First-principles data

## Mo1 Si6 W2(001) slab (C222), film 19.9 angstroms in thickness
r²SCAN results
vacuum work function: 4.18 eV

## Al1 Ga2 Li3 O6 (C2/m)
HSE06@PBE results
theoretical band-gap energy: 3.54 eV